Calculated properties

- SrPbRu2O6 (I-42m), -1% biaxial strain in the (110) plane: WC density of states within about 0.2 eV of the Fermi energy 0.614 states/eV per atom, spin polarisation of the electronic states near the Fermi level -23.33 %, maximum site-projected spin moment 0.887 μ_B
- AuAlO<sub>2</sub> (P3m1, No. 156): MACE-MPA-0 (machine-learned potential) (remark: without LO-TO splitting) top zone-centre optical mode 797 cm⁻¹
- Ba<sub>3</sub>Sn<sub>2</sub>Te<sub>7</sub> (I4/mmm, No. 139), at 2 GPa: MACE-MPA-0 (machine-learned potential) volume 36.3 Å^3/atom
- Lu<sub>2</sub>ScAlO<sub>6</sub> (P4/mmm, No. 123): DFT (PBE) calculated band-gap energy 2.65 eV